Simulation summary

Zr$_6$RhN (space group P-1) was studied in r2SCAN, where its interband ε$_2$ averaged over 800–2500 nm equals 41.